## Zr3Y4O12(01-2) surface (P-1, #2), top layer 3 O, then O
DFT (r2SCAN) results
E_surf: 0.99 J/m2

## rutile (TiO2), substitutional Co on the Ti site
r2SCAN with HSE06 band edges results
E_ZPL (electron capture, initial charge 0): 2.41 eV
reorganisation energy λ for electron capture by a centre of charge 0: 0.56 eV
avg. phonon energy (e⁻ capture at q = 0): 79 meV
lower limit of the Huang-Rhys parameter for electron capture at q = 0: 7.0
classical electron capture barrier for charge state 0: 1.55 eV
emission maximum assuming radiative electron capture by a center of charge 0: 1.86 eV

## zinc-blende AlAs, Sn interstitial migration, q = +2
RPA+ on HSE06's orbitals results
migration energy E_m for 3D transport: 0.99 eV

## K2GeI6O18 (R-3, #148), interstitial H atom
hybrid DFT (HSE06) results
E(+/-) - E_VBM: 2.76 eV
E_CBM - E(+/-): 1.77 eV

## Sn6SiO8(110) surface (F-43m, #216), top layer 2 Sn, then O
DFT (r2SCAN) results
change in distance of the outermost Sn atoms from the slab midplane on relaxation: -0.31 Å

## Cu2Sr2S3(20-1) surface (C2/m, #12), top layer Cu, then S
DFT (r2SCAN) results
scalar surface stress ½ Tr f (positive if tensile): -0.1 N/m

## delafossite CuLaO2, Cu self-interstitial, in the growth that favours it most
r2SCAN with HSE06 band edges results
remark: further charges may be stable
formation energy (charge +1, Fermi level at VBM): -0.51 eV
formation energy (charge 0, Fermi level at VBM): 2.19 eV
formation energy (charge -1, Fermi level at VBM): 5.00 eV

## wolframite NbInO4(11-1) surface, top layer O, then O and O, from the bulk band edges
DFT (r2SCAN) results
electron affinity χ: 3.88 eV